Relaxed structures from a DFT study of a regular Si-O bond near the interface of HfO2/SiO2 on Si(110)

They can include metastable forms and reference structures, such as a clean host or a free molecule. Learned potentials proposed many of the starting structures, and made any amorphous part.

A reaction's end (FH5Hf34O130Si122), relaxed in r2SCAN:
292
Lattice="10.8885 0 0 0 11.549 0 -0.6497 0.8591 35.8661" pbc="T T T"
Si 2.389 5.856 0.162
Si 6.697 7.983 0.249
Si 2.533 9.872 0.243
Si 6.747 3.968 0.328
Si 8.008 6.008 0.251
Si 1.172 7.915 0.309
Si 7.893 10.041 0.339
Si 6.487 0.381 0.523
Si 2.575 2.141 0.459
Si 8.089 2.057 0.51
Si 1.093 3.946 0.526
Si 1.22 0.234 0.556
Si 3.913 5.973 2.074
Si 5.291 7.919 2.173
Si 3.873 9.813 2.22
Si 5.343 4.08 2.257
Si 9.324 5.989 2.252
Si 10.714 7.924 2.273
Si 9.319 9.861 2.268
Si 5.168 0.217 2.399
Si 9.424 2.109 2.411
Si 3.92 2.192 2.367
Si 10.682 4.065 2.434
Si 10.753 0.18 2.45
Si 2.579 6 4.109
Si 6.628 0.199 4.24
Si 6.649 4.085 4.211
Si 7.996 6.009 4.191
Si 1.176 7.905 4.202
Si 6.604 7.907 4.15
Si 2.554 9.809 4.196
Si 7.982 9.821 4.209
Si 1.232 0.2 4.309
Si 7.973 2.132 4.252
Si 2.531 2.172 4.262
Si 1.194 4.103 4.296
Si 5.27 0.215 6.15
Si 5.276 4.08 6.121
Si 3.904 5.997 6.091
Si 9.345 6.006 6.124
Si 5.27 7.911 6.088
Si 10.725 7.913 6.143
Si 3.923 9.832 6.126
Si 9.344 9.829 6.147
Si 10.707 0.211 6.172
Si 9.352 2.146 6.175
Si 3.924 2.152 6.152
Si 10.709 4.085 6.21
Si 6.625 4.072 8.048
Si 7.975 6.008 8.03
Si 6.597 7.917 8.022
Si 1.209 0.215 8.051
Si 6.616 0.223 8.076
Si 2.562 2.147 8.071
Si 7.989 2.148 8.108
Si 1.2 4.068 8.128
Si 2.562 5.989 8.062
Si 1.216 7.928 8.052
Si 2.57 9.847 8.066
Si 7.97 9.834 8.077
Si 9.419 6.024 9.88
Si 5.225 7.918 9.939
Si -0.178 11.756 9.922
Si 9.395 2.142 10.02
Si 3.873 2.155 10.028
Si 5.272 4.057 9.975
Si 3.892 5.963 10.033
Si -0.14 7.948 9.964
Si 9.353 9.848 9.993
Si 3.88 9.853 10.043
Si 5.251 11.767 9.996
Si -0.172 4.093 10.054
Si 6.841 4.067 11.736
Si 6.715 7.914 11.73
Si 8.079 6.03 11.752
Si 1.106 11.763 11.849
Si 2.349 2.209 11.871
Si 1.222 7.889 11.886
Si 6.663 11.773 11.869
Si 8.055 2.093 11.96
Si 2.527 5.964 12.003
Si 8.06 9.839 11.975
Si 2.504 9.865 12.005
Si 0.993 4.099 12.122
Si 3.91 2.416 13.531
Si 5.421 4.19 13.496
Si 5.147 0.466 13.625
Si 5.423 8.038 13.63
Si 9.223 6.015 13.775
Si 4.085 6.071 13.794
Si -0.085 7.749 13.799
Si 4.116 9.932 13.754
Si -0.22 11.791 13.772
Si 9.521 9.699 13.911
Si 9.104 1.939 14.103
Si 10.374 4.013 14.117
O 0.967 0.612 14.889
H 5.815 0.804 14.884
H 8.23 6.227 14.866
O 6.42 8.316 14.901
O 3.43 2.9 15.116
O 5.748 4.044 15.162
O 0.861 7.583 15.175
O 3.62 5.573 15.338
O 8.766 9.367 15.345
O 8.161 1.498 15.414
O 3.935 9.603 15.369
O 0.227 4.287 15.582
H 2.491 2.49 15.872
Si 4.274 4.162 15.884
Si 7.258 9.233 15.93
O 0.59 10.002 16.036
O 6.773 10.784 16.054
Si 1.195 11.482 16.332
Si 0.986 8.512 16.49
Si 7.524 0.574 16.623
F 1.777 2.269 16.597
O 2.728 11.308 16.808
Si 3.459 9.865 16.873
Si -0.103 4.391 17.152
O 2.453 8.61 17.172
O 7.132 8.495 17.343
O 9.431 5.271 17.383
O 6.447 1.402 17.533
O 4.168 3.951 17.453
O 0.38 0.45 17.618
O -0.044 8.079 17.634
O 8.668 11.612 17.642
O 10.477 2.961 17.838
O 1.08 5.136 17.979
O 4.515 9.919 18.096
Si 0.486 1.805 18.499
O 7.07 5.884 18.626
Si 8.659 5.732 18.702
Si 6.5 1.793 19.119
O 1.937 2.224 19.114
O 9.006 7.321 19.112
Hf 6.875 7.941 19.187
Si 10.499 8.013 19.191
O 7.289 3.168 19.32
Hf 3.652 3.691 19.369
Hf 9.173 11.179 19.485
Si 1.244 5.503 19.575
O 4.784 7.903 19.669
Si 4.23 9.479 19.652
O 5 2.04 19.783
O 2.828 5.545 19.824
O -0.225 1.2 19.879
O 0.596 6.961 19.914
O 10.404 9.446 19.947
O 7.751 9.628 19.864
O 7.281 0.626 19.977
O 8.998 4.98 20.098
O 2.739 9.803 20.137
O 0.565 4.338 20.46
O 5.023 4.779 20.489
Hf 6.999 4.544 20.723
O 5.246 10.131 20.723
O 6.713 6.709 21.007
Hf 1.608 1.497 21.146
O 3.02 2.981 21.183
Hf 4.5 6.637 21.422
O 9.038 11.266 21.536
Hf 6.933 10.756 21.585
O 3.183 12.037 21.847
Hf 10.1 4.633 21.926
Hf 4.6 2.093 22.014
O 3.096 7.958 22.016
O 0.736 11.206 22.021
O 6.397 3.057 22.06
O 9.551 7.436 22.065
Hf 2.496 9.999 22.148
Hf 9.993 9.421 22.215
O 8.085 5.014 22.535
O 7.791 9.191 22.581
O 5.684 11.99 22.634
O 9.441 2.854 22.695
O 3.408 5.567 22.798
Hf 7.747 7.117 22.806
O 1.007 2.202 22.887
O 0.949 8.772 22.935
O 0.525 5.546 22.974
O 5.613 7.391 23.1
Hf 10.139 0.865 23.244
Hf 1.789 6.973 23.449
O 3.76 2.886 23.757
Hf 7.585 2.902 23.751
O 3.801 10.006 23.762
O 8.244 0.963 23.92
O 9.783 10.463 23.888
O 5.984 4.686 24.444
Hf 4.015 4.83 24.541
Hf 4.893 8.479 24.625
O 6.306 10.108 24.64
Hf 4.993 11.658 24.583
O 6.048 1.875 24.787
Hf 1.92 2.283 24.774
O 8.345 6.751 24.754
O 3.337 7.12 24.834
O 0.2 1.108 25.026
O 3.151 0.748 25.275
O 2.078 4.273 25.286
O 0.686 6.801 25.359
Hf 8.296 10.53 25.416
O 7.965 3.517 25.646
Hf 7.161 5.447 26.007
O 5.869 7.076 26.003
O 9.77 9.239 26.03
Hf 9.808 7.352 26.123
O 8.87 12.019 26.51
O 4.526 9.235 26.61
O 5.312 11.806 26.649
Hf 6.449 2.343 26.735
O 3.888 5.415 26.656
Hf 1.744 5.674 26.814
O 1.604 2.031 26.899
O 7.393 9.778 27.068
Hf -0.102 12.047 27.061
O 4.399 2.559 27.176
O 8.588 6.14 27.328
Hf 3.271 0.779 27.418
O 6.225 4.283 27.388
O 1.746 10.827 27.391
Hf 4.467 7.333 27.468
O 0.142 4.646 27.571
O 2.457 7.547 27.613
Hf 5.761 10.188 27.926
O -0.103 7.388 27.983
Hf 1.123 9.033 28.266
Hf 4.398 4.171 28.414
O -0.423 1.735 28.502
O 6.797 1.714 28.545
O 2.459 4.547 28.481
O -0.506 10.432 28.483
Hf 1.04 3.03 28.709
Hf 9.774 5.662 28.973
O 4.9 6.048 29.037
O 5.374 8.49 28.952
O 4.317 11.426 29.021
O 2.641 1.817 29.268
O 8.009 11.313 29.596
O 8.253 4.621 29.733
Si 9.458 10.621 29.809
Si 7.3 1.177 29.968
O 0.193 4.331 30.137
O 1.723 8.967 30.084
O 4.682 3.284 30.308
O 9.083 9.156 30.278
Hf 4.109 1.128 30.594
O 8.348 2.188 30.643
O 9.752 6.75 30.634
Hf 5.347 7.198 30.647
O 6.035 0.911 30.932
O -0.537 11.436 30.878
Si 8.168 3.742 31.078
O 7.213 7.465 31.094
Si 8.765 7.883 31.194
O 3.982 8.389 31.377
Si 2.387 8.472 31.493
O 0.406 2.285 31.62
Si 0.046 3.876 31.703
Si 5.18 4.032 31.709
O 4.798 5.575 31.718
O 6.779 3.897 31.883
O 1.792 7.016 31.887
Si -0.254 0.871 32.111
O 9.387 4.08 32.118
O 3.271 11.755 32.112
O 1.099 4.634 32.668
O 9.025 8.361 32.722
O 1.985 9.48 32.682
O 4.414 3.076 32.803
O 9.26 1.11 32.926
Si 2.258 11.009 33.128
O 0.829 11.753 33.093
Si 1.283 6.18 33.162
O -0.183 6.621 33.654
Si 9.584 7.692 34.059
Si 4.341 3.05 34.432
Si 8.952 1.16 34.5
O 2.269 6.403 34.456
O 2.734 10.951 34.692
O 8.407 6.908 34.848
O 8.126 2.499 34.913
O 2.797 3.066 34.914
O 5.102 4.405 34.929
H 5.141 8.824 34.927
O 8.179 11.336 34.907
O 5.021 1.686 35
O 10.254 8.841 34.985
O -0.516 1.28 35.224
H -0.507 4.628 35.258

A reaction's end (FH5Hf34O130Si122), relaxed in r2SCAN:
292
Lattice="10.8885 0 0 0 11.549 0 -0.6497 0.8591 35.8661" pbc="T T T"
Si 2.37 5.848 0.161
Si 7.99 5.999 0.24
Si 6.672 7.969 0.244
Si 2.518 9.864 0.238
Si 6.728 3.959 0.323
Si 1.155 7.909 0.308
Si 7.866 10.03 0.328
Si 2.553 2.132 0.441
Si 6.462 0.37 0.514
Si 8.066 2.044 0.502
Si 1.071 3.936 0.515
Si 1.2 0.222 0.553
Si 3.889 5.961 2.073
Si 9.299 5.978 2.246
Si 5.266 7.906 2.17
Si 3.849 9.8 2.217
Si 5.32 4.069 2.253
Si 10.689 7.913 2.268
Si 9.293 9.849 2.258
Si 5.141 0.206 2.39
Si 10.729 0.168 2.446
Si 9.399 2.096 2.404
Si 3.894 2.181 2.353
Si 10.657 4.053 2.424
Si 2.55 5.986 4.104
Si 6.576 7.893 4.149
Si 6.599 0.186 4.231
Si 7.944 2.119 4.244
Si 2.501 2.159 4.245
Si 6.62 4.072 4.21
Si 7.968 5.996 4.186
Si 1.146 7.891 4.198
Si 2.524 9.795 4.191
Si 7.953 9.808 4.199
Si 1.203 0.186 4.306
Si 1.163 4.09 4.289
Si 5.235 0.2 6.136
Si 3.889 2.138 6.135
Si 5.242 4.065 6.12
Si 3.87 5.981 6.087
Si 9.31 5.991 6.122
Si 5.236 7.895 6.087
Si 10.693 7.896 6.136
Si 3.889 9.816 6.12
Si 9.311 9.813 6.137
Si 10.675 0.195 6.167
Si 9.32 2.132 6.169
Si 10.675 4.071 6.202
Si 1.173 0.197 8.048
Si 2.523 2.133 8.049
Si 7.936 5.991 8.028
Si 1.178 7.909 8.048
Si 6.557 7.897 8.025
Si 6.581 0.206 8.06
Si 7.951 2.132 8.097
Si 1.161 4.054 8.122
Si 6.587 4.056 8.052
Si 2.528 5.971 8.058
Si 2.533 9.827 8.06
Si 7.928 9.814 8.061
Si 9.366 6.006 9.887
Si 10.653 11.732 9.908
Si 3.84 2.139 9.993
Si 9.353 2.127 10.01
Si 5.242 4.042 9.989
Si 10.672 4.079 10.048
Si 3.853 5.943 10.031
Si 5.191 7.896 9.95
Si 10.704 7.925 9.956
Si 3.845 9.833 10.034
Si 9.302 9.82 9.98
Si 5.211 11.75 9.974
Si 2.303 2.188 11.811
Si 6.789 4.05 11.782
Si 8.041 6.009 11.777
Si 6.65 7.88 11.774
Si 1.072 11.738 11.818
Si 8.01 2.074 11.946
Si 1.182 7.87 11.871
Si 7.987 9.828 11.949
Si 6.607 11.762 11.853
Si 2.491 5.946 12.001
Si 2.469 9.839 11.994
Si 0.956 4.082 12.11
Si 3.816 2.37 13.505
Si 5.332 4.128 13.524
Si 5.091 0.442 13.602
Si 5.35 7.996 13.685
Si 10.583 11.761 13.705
Si 4.006 6.011 13.831
Si 9.202 6.018 13.798
Si -0.123 7.776 13.786
Si 4.063 9.91 13.756
Si 9.44 9.684 13.875
Si 9.054 1.938 14.093
Si 10.343 4.003 14.122
H 1.333 1.567 14.787
O 0.988 0.659 14.89
H 5.766 0.781 14.857
H 8.21 6.224 14.891
O 6.352 8.315 14.943
O 3.204 2.784 15.019
O 5.557 3.908 15.187
O 0.806 7.741 15.169
O 3.449 5.451 15.311
O 8.714 9.373 15.317
O 8.121 1.489 15.395
O 3.828 9.651 15.368
O 0.194 4.18 15.601
Si 4.029 3.984 15.84
Si 7.217 9.239 15.948
O 0.616 10.213 16.026
O 6.731 10.789 16.055
Si 0.912 8.688 16.474
Si 7.495 0.572 16.628
Si 1.219 11.669 16.56
F 1.479 1.831 16.779
Si 3.424 9.873 16.9
O 2.748 11.337 16.951
Si -0.138 4.367 17.172
O 2.365 8.667 17.192
O 3.973 3.813 17.419
O 9.417 5.279 17.378
O 7.147 8.508 17.36
O 6.439 1.415 17.54
O -0.159 8.269 17.585
O 8.66 11.614 17.609
O 10.449 2.95 17.891
O 1.065 5.128 17.939
O 0.3 11.827 17.936
O 4.536 9.848 18.067
Si 0.509 1.822 18.556
O 7.083 5.944 18.64
Si 8.667 5.767 18.707
Si 6.535 1.823 19.121
O 9.039 7.347 19.127
O 1.964 2.249 19.158
Hf 6.918 8.008 19.227
Si 10.515 8.076 19.16
O 7.277 3.229 19.282
Hf 3.678 3.691 19.385
Hf 9.307 11.242 19.438
Si 1.274 5.538 19.52
Si 4.279 9.471 19.644
O 4.803 7.89 19.687
O 5.041 2.041 19.81
O 2.857 5.547 19.764
O 0.665 7.025 19.793
O 7.868 9.687 19.819
O 7.377 0.692 19.963
O -0.212 1.341 19.998
O 10.477 9.478 19.971
O 9.014 5 20.093
O 2.816 9.844 20.164
O 0.588 4.42 20.452
O 5.049 4.809 20.499
O 5.379 10.122 20.625
Hf 7.022 4.574 20.722
O 6.754 6.742 21.017
Hf 1.653 1.519 21.181
O 3.068 2.998 21.209
Hf 4.542 6.657 21.437
Hf 7.024 10.8 21.532
O 9.113 11.287 21.511
Hf 10.13 4.67 21.925
O 3.232 12.049 21.887
Hf 4.651 2.095 22.026
O 3.126 7.972 22.026
O 0.787 11.221 22.036
O 6.441 3.073 22.055
O 9.597 7.44 22.057
Hf 10.034 9.435 22.201
Hf 2.529 10.014 22.169
O 8.115 5.041 22.539
O 7.83 9.21 22.539
O 5.74 11.978 22.615
O 9.482 2.889 22.707
O 3.435 5.582 22.806
Hf 7.79 7.142 22.806
O 1.041 2.228 22.908
O 0.981 8.786 22.949
O 0.556 5.565 22.988
O 5.652 7.399 23.111
Hf 10.168 0.885 23.232
Hf 1.823 6.988 23.459
Hf 7.627 2.927 23.745
O 3.796 2.897 23.77
O 3.847 10.011 23.768
O 8.278 0.986 23.902
O 9.799 10.477 23.876
O 6.015 4.7 24.443
Hf 4.045 4.833 24.542
Hf 4.932 8.484 24.635
Hf 5.044 11.658 24.573
O 6.352 10.106 24.65
O 6.081 1.886 24.773
Hf 1.958 2.284 24.783
O 8.372 6.787 24.762
O 3.368 7.136 24.847
O 0.234 1.103 25.024
O 3.199 0.747 25.277
O 2.105 4.277 25.292
O 0.711 6.809 25.373
Hf 8.337 10.53 25.418
O 7.996 3.528 25.648
Hf 7.191 5.458 26.006
O 5.896 7.082 26.014
O 9.837 9.266 26.039
Hf 9.838 7.373 26.131
O 8.891 12.027 26.506
O 4.559 9.245 26.618
O 5.365 11.809 26.645
Hf 6.48 2.346 26.726
O 3.913 5.421 26.66
Hf 1.77 5.674 26.816
O 1.637 2.026 26.9
O 7.438 9.756 27.068
Hf -0.073 12.046 27.053
O 4.427 2.557 27.174
O 8.618 6.146 27.328
Hf 3.306 0.773 27.412
O 6.25 4.29 27.379
O 1.772 10.829 27.392
Hf 4.488 7.342 27.471
O 0.167 4.648 27.576
O 2.478 7.551 27.62
Hf 5.808 10.189 27.925
O -0.085 7.395 27.995
Hf 1.143 9.039 28.265
Hf 4.427 4.174 28.406
O -0.397 1.735 28.494
O 6.821 1.734 28.545
O 2.485 4.542 28.481
O -0.486 10.438 28.486
Hf 1.066 3.028 28.706
Hf 9.796 5.663 28.971
O 4.921 6.052 29.037
O 5.398 8.497 28.958
O 4.351 11.427 29.017
O 2.661 1.808 29.27
O 8.019 11.317 29.585
O 8.269 4.625 29.733
Si 9.469 10.622 29.804
Si 7.317 1.185 29.964
O 0.211 4.323 30.139
O 1.735 8.972 30.087
O 4.697 3.283 30.303
O 9.087 9.159 30.274
Hf 4.125 1.125 30.591
O 8.367 2.191 30.644
O 9.77 6.753 30.634
Hf 5.359 7.2 30.647
O 6.054 0.917 30.931
O -0.531 11.436 30.88
Si 8.18 3.745 31.076
O 7.226 7.457 31.091
Si 8.776 7.883 31.187
O 3.991 8.386 31.383
Si 2.396 8.473 31.494
O 0.41 2.283 31.637
Si 0.054 3.874 31.705
Si 5.191 4.031 31.703
O 4.81 5.575 31.718
O 6.79 3.895 31.882
O 1.794 7.02 31.892
Si -0.253 0.868 32.115
O 9.396 4.084 32.12
O 3.277 11.758 32.115
O 1.103 4.635 32.673
O 9.027 8.362 32.718
O 1.992 9.481 32.685
O 4.416 3.076 32.795
O 9.255 1.098 32.924
Si 2.261 11.011 33.127
O 0.829 11.751 33.101
Si 1.282 6.181 33.162
O -0.185 6.62 33.66
Si 9.574 7.688 34.055
Si 4.324 3.044 34.42
Si 8.929 1.145 34.493
O 2.264 6.402 34.462
O 2.73 10.949 34.696
O 8.393 6.904 34.841
O 8.104 2.486 34.907
O 2.777 3.055 34.898
O 5.078 4.398 34.931
H 5.111 8.808 34.925
O 8.147 11.323 34.893
O 5 1.679 34.992
O 10.235 8.837 34.988
O -0.546 1.257 35.232
H -0.532 4.622 35.25

A reaction's end (FH5Hf34O130Si122), relaxed in r2SCAN:
292
Lattice="10.8885 0 0 0 11.549 0 -0.6497 0.8591 35.8661" pbc="T T T"
Si 2.397 5.859 0.152
Si 6.704 7.976 0.241
Si 2.539 9.869 0.238
Si 6.752 3.962 0.322
Si 8.013 6 0.254
Si 1.175 7.915 0.305
Si 7.898 10.036 0.318
Si 2.576 2.14 0.447
Si 1.223 0.231 0.541
Si 6.49 0.376 0.5
Si 8.095 2.05 0.491
Si 1.099 3.948 0.514
Si 3.921 5.969 2.063
Si 5.299 7.914 2.167
Si 3.88 9.807 2.21
Si 9.323 9.857 2.249
Si 5.349 4.075 2.251
Si 9.327 5.985 2.253
Si 10.717 7.92 2.267
Si 5.173 0.213 2.376
Si 10.758 0.176 2.434
Si 9.429 2.105 2.393
Si 3.924 2.188 2.354
Si 10.688 4.062 2.423
Si 2.586 5.995 4.095
Si 6.61 7.902 4.147
Si 6.634 0.196 4.213
Si 7.981 2.128 4.237
Si 2.536 2.168 4.248
Si 6.654 4.08 4.207
Si 8.001 6.005 4.192
Si 1.183 7.899 4.192
Si 2.561 9.803 4.185
Si 7.988 9.816 4.19
Si 1.24 0.195 4.29
Si 1.2 4.099 4.285
Si 5.273 0.213 6.116
Si 10.716 0.206 6.149
Si 3.927 2.15 6.138
Si 5.282 4.075 6.118
Si 3.91 5.991 6.076
Si 9.352 6.001 6.124
Si 5.277 7.904 6.088
Si 10.735 7.905 6.134
Si 3.929 9.825 6.113
Si 9.354 9.822 6.124
Si 9.362 2.143 6.16
Si 10.717 4.082 6.201
Si 1.218 0.209 8.025
Si 6.629 0.22 8.025
Si 6.634 4.068 8.048
Si 2.576 5.979 8.049
Si 7.988 6.001 8.035
Si 1.224 7.917 8.046
Si 6.607 7.905 8.026
Si 7.973 9.826 8.045
Si 2.563 2.149 8.058
Si 7.997 2.147 8.09
Si 1.201 4.07 8.126
Si 2.577 9.838 8.052
Si 9.408 6.024 9.908
Si 5.261 11.769 9.927
Si 10.696 11.753 9.874
Si 9.399 2.146 10.007
Si 3.887 2.153 10.004
Si 5.303 4.043 9.993
Si 3.91 5.95 10.016
Si -0.137 7.944 9.957
Si 5.243 7.904 9.953
Si 3.906 9.843 10.017
Si 9.349 9.836 9.958
Si -0.167 4.094 10.065
Si 6.855 4.035 11.792
Si 8.067 6.02 11.793
Si 6.674 7.906 11.805
Si 1.128 11.753 11.761
Si 6.671 11.786 11.781
Si 2.376 2.19 11.851
Si 1.234 7.905 11.875
Si 8.026 9.838 11.917
Si 8.114 2.067 11.981
Si 2.525 5.969 11.962
Si 2.533 9.879 11.968
Si 1.026 4.088 12.126
Si 5.377 4.18 13.514
Si 5.216 0.481 13.567
Si 3.882 2.389 13.565
Si 5.335 8.069 13.708
Si -0.113 11.687 13.716
Si 9.257 5.988 13.797
Si 4.038 6.064 13.772
Si -0.105 7.771 13.774
Si 9.463 9.685 13.832
Si 4.083 10.012 13.773
Si 9.253 1.883 14.117
Si 10.441 3.994 14.159
H 6.12 0.749 14.679
O 1.219 11.764 14.744
H 8.271 6.218 14.892
O 6.26 8.353 15.035
O 3.325 2.809 15.132
O 5.634 4.048 15.189
O 0.796 7.722 15.181
O 8.68 9.334 15.244
O 3.463 5.52 15.261
O 8.316 1.446 15.425
O 3.759 9.902 15.386
O 0.249 4.23 15.667
Si 4.114 4.12 15.836
Si 7.229 9.255 15.96
H 3.859 1.615 16.079
O 6.818 10.819 16.141
Si 1.1 11.429 16.317
O 0.297 10.029 16.387
F 4.451 1.003 16.5
Si 0.904 8.532 16.568
Si 7.666 0.569 16.653
Si 3.374 9.917 16.936
O 0.37 1.109 17.007
O 2.426 8.596 17.115
Si -0.137 4.491 17.209
O 2.439 11.216 17.172
O 4.043 3.979 17.419
O 9.399 5.379 17.366
O 7.196 8.515 17.382
O 6.705 1.494 17.571
O 8.815 11.538 17.647
O -0.001 7.912 17.726
O 10.401 3.158 18.045
O 1.06 5.225 18.021
O 4.499 9.902 18.099
Si 0.454 1.907 18.395
Si 8.646 5.75 18.728
O 7.055 5.876 18.662
O 1.932 2.289 18.966
Si 6.582 1.814 19.15
O 8.985 7.328 19.177
Hf 6.861 7.93 19.203
Hf 3.678 3.707 19.34
Si 10.5 7.96 19.273
O 7.384 3.164 19.431
Hf 9.143 11.092 19.517
Si 1.25 5.496 19.631
O -0.113 1.003 19.654
O 5.052 2.072 19.745
O 4.781 7.897 19.677
Si 4.232 9.475 19.661
O 2.837 5.548 19.855
O 7.735 9.596 19.935
O 7.289 0.594 20
O 10.411 9.414 19.982
O 9.017 5.006 20.119
O 0.574 6.924 20.052
O 2.735 9.778 20.136
O 0.587 4.302 20.496
O 5.035 4.779 20.5
O 5.245 10.123 20.742
Hf 7.01 4.562 20.767
O 6.713 6.725 21.037
Hf 1.611 1.464 21.057
O 3.005 2.945 21.111
Hf 4.495 6.635 21.429
Hf 6.923 10.757 21.632
O 9.053 11.272 21.557
O 3.178 12.026 21.775
Hf 10.107 4.638 21.938
Hf 4.593 2.1 21.978
O 3.093 7.956 22.028
O 0.73 11.197 21.993
O 6.383 3.067 22.09
O 9.549 7.447 22.114
Hf 2.489 9.995 22.14
Hf 10.004 9.427 22.259
O 8.087 5.021 22.558
O 5.653 12.007 22.63
O 9.444 2.862 22.702
O 7.806 9.215 22.655
O 1.019 2.163 22.816
O 3.407 5.564 22.8
Hf 7.743 7.125 22.838
O 0.529 5.536 22.998
O 0.956 8.778 22.959
O 5.607 7.396 23.117
Hf 10.144 0.872 23.228
Hf 1.786 6.973 23.459
O 3.759 2.881 23.718
Hf 7.581 2.897 23.765
O 3.78 10.018 23.759
O 8.225 0.951 23.878
O 9.824 10.494 23.919
O 5.981 4.674 24.463
Hf 4.017 4.825 24.538
Hf 4.873 8.492 24.627
O 6.273 10.128 24.633
Hf 4.957 11.679 24.578
Hf 1.902 2.296 24.736
O 6.054 1.865 24.808
O 8.338 6.71 24.77
O 3.33 7.114 24.842
O 0.181 1.164 25.009
O 3.115 0.769 25.254
O 2.081 4.275 25.269
O 0.684 6.808 25.365
Hf 8.269 10.54 25.396
O 7.96 3.509 25.662
Hf 7.148 5.439 26.03
O 5.867 7.083 26.007
O 9.684 9.201 26.003
Hf 9.794 7.327 26.133
O 8.87 12.032 26.475
O 4.503 9.234 26.603
O 5.241 11.803 26.639
O 3.895 5.41 26.652
Hf 6.445 2.334 26.751
Hf 1.75 5.677 26.803
O 1.593 2.054 26.884
Hf -0.114 12.075 27.045
O 7.361 9.855 27.073
O 4.398 2.566 27.183
O 8.572 6.137 27.349
Hf 3.244 0.797 27.412
O 6.237 4.263 27.424
O 1.734 10.839 27.371
Hf 4.458 7.338 27.463
O 0.137 4.673 27.564
O 2.443 7.546 27.607
Hf 5.718 10.211 27.925
O -0.129 7.417 27.998
Hf 1.119 9.043 28.263
Hf 4.391 4.179 28.419
O 6.801 1.599 28.522
O -0.439 1.758 28.485
O 2.452 4.562 28.478
O -0.509 10.456 28.458
Hf 1.032 3.046 28.697
O 5.351 8.503 28.941
Hf 9.77 5.672 28.987
O 4.901 6.057 29.031
O 4.283 11.438 29.022
O 2.629 1.841 29.264
O 8.25 4.623 29.737
O 8.031 11.274 29.681
Si 9.506 10.628 29.822
Si 7.302 1.143 29.977
O 0.189 4.334 30.133
O 1.741 8.981 30.072
O 4.693 3.292 30.303
O 9.227 9.146 30.301
Hf 4.099 1.143 30.593
O 8.335 2.186 30.621
Hf 5.359 7.216 30.635
O 9.751 6.725 30.668
O 6.023 0.906 30.93
O -0.468 11.464 30.856
O 7.228 7.533 31.031
Si 8.169 3.734 31.076
Si 8.789 7.894 31.198
O 3.994 8.399 31.376
Si 2.398 8.483 31.484
O 0.431 2.299 31.628
Si 0.052 3.883 31.702
Si 5.191 4.041 31.706
O 4.829 5.589 31.709
O 6.787 3.889 31.892
O 1.801 7.026 31.873
Si -0.225 0.881 32.111
O 9.39 4.064 32.116
O 3.276 11.763 32.112
O 1.103 4.649 32.659
O 8.993 8.355 32.738
O 1.987 9.489 32.671
O 4.409 3.089 32.791
O 9.274 1.103 32.906
Si 2.269 11.012 33.131
O 0.844 11.764 33.108
Si 1.29 6.195 33.151
O -0.176 6.638 33.64
Si 9.583 7.691 34.065
Si 4.342 3.053 34.421
O 2.277 6.415 34.444
Si 8.955 1.155 34.48
O 2.751 10.942 34.691
O 8.127 2.494 34.89
O 2.798 3.065 34.902
O 5.103 4.406 34.922
O 8.425 6.89 34.861
H 5.144 8.81 34.921
O 8.179 11.331 34.881
O 5.026 1.686 34.977
O 10.254 8.845 34.984
O -0.518 1.276 35.213
H -0.5 4.633 35.245
